{"compound": "Gd7CoI12", "space_group": "P1", "method": "r²SCAN+rVV10", "one-dimensional rms displacement of Gd atoms at 298 K [Å]": 0.111, "one-dimensional rms displacement of Co atoms at 298 K [Å]": 0.094, "one-dimensional rms displacement of I atoms at 298 K [Å]": 0.135}
{"compound": "La2SiO4(CO3)", "space_group": "P-1", "method": "r2SCAN", "one-dimensional rms displacement of La atoms at 298 K [Å]": 0.076, "one-dimensional rms displacement of Si atoms at 298 K [Å]": 0.068, "one-dimensional rms displacement of C atoms at 298 K [Å]": 0.080, "one-dimensional rms displacement of O atoms at 298 K [Å]": 0.097}
{"compound": "Na2WTe4O12", "space_group": "No. 15", "method": "r2SCAN", "one-dimensional rms displacement of Na atoms at 298 K [Å]": 0.135, "one-dimensional rms displacement of W atoms at 298 K [Å]": 0.088, "one-dimensional rms displacement of Te atoms at 298 K [Å]": 0.096, "one-dimensional rms displacement of O atoms at 298 K [Å]": 0.116}
{"compound": "Rb6IBr5", "space_group": "No. 12", "method": "r²SCAN+rVV10", "one-dimensional rms displacement of Rb atoms at 298 K [Å]": 0.180, "one-dimensional rms displacement of I atoms at 298 K [Å]": 0.179, "one-dimensional rms displacement of Br atoms at 298 K [Å]": 0.181}
{"compound": "Tl6SeI4", "space_group": "P4/mnc", "method": "r²SCAN+rVV10", "one-dimensional rms displacement of Tl atoms at 298 K [Å]": 0.180, "one-dimensional rms displacement of Se atoms at 298 K [Å]": 0.138, "one-dimensional rms displacement of I atoms at 298 K [Å]": 0.176}
{"compound": "MgGe(BO3)2", "space_group": "No. 148", "method": "r2SCAN", "one-dimensional rms displacement of Mg atoms at 298 K [Å]": 0.070, "one-dimensional rms displacement of Ge atoms at 298 K [Å]": 0.052, "one-dimensional rms displacement of B atoms at 298 K [Å]": 0.062, "one-dimensional rms displacement of O atoms at 298 K [Å]": 0.065}
{"compound": "Mg2Ga2Se5", "space_group": "No. 164", "method": "r²SCAN+rVV10", "one-dimensional rms displacement of Mg atoms at 298 K [Å]": 0.118, "one-dimensional rms displacement of Ga atoms at 298 K [Å]": 0.105, "one-dimensional rms displacement of Se atoms at 298 K [Å]": 0.104}
{"compound": "Ca2MgBiSb", "space_group": "No. 36", "method": "r²SCAN+rVV10", "one-dimensional rms displacement of Ca atoms at 298 K [Å]": 0.128, "one-dimensional rms displacement of Mg atoms at 298 K [Å]": 0.117, "one-dimensional rms displacement of Bi atoms at 298 K [Å]": 0.120, "one-dimensional rms displacement of Sb atoms at 298 K [Å]": 0.098}
{"compound": "orpiment (As2S3)", "space_group": "P21/c", "method": "r²SCAN+rVV10", "one-dimensional rms displacement of As atoms at 298 K [Å]": 0.125, "one-dimensional rms displacement of S atoms at 298 K [Å]": 0.134}
{"compound": "ZrS2", "space_group": "P63mc", "method": "r²SCAN+rVV10", "one-dimensional rms displacement of Zr atoms at 298 K [Å]": 0.096, "one-dimensional rms displacement of S atoms at 298 K [Å]": 0.086}
{"compound": "BaSb2B4O12", "space_group": "C2/c", "method": "r2SCAN", "one-dimensional rms displacement of Ba atoms at 298 K [Å]": 0.115, "one-dimensional rms displacement of Sb atoms at 298 K [Å]": 0.061, "one-dimensional rms displacement of B atoms at 298 K [Å]": 0.078, "one-dimensional rms displacement of O atoms at 298 K [Å]": 0.092}
{"compound": "NpOCl4", "space_group": "No. 87", "method": "r²SCAN+rVV10", "one-dimensional rms displacement of Np atoms at 298 K [Å]": 0.118, "one-dimensional rms displacement of O atoms at 298 K [Å]": 0.158, "one-dimensional rms displacement of Cl atoms at 298 K [Å]": 0.175}